HgTe (P3221) / PET-OMAD-S (machine-learned potential) / E_form: -0.10 eV per atom; vs measured: HgTe (F-43m): formation enthalpy = -0.165 eV/atom (298 K)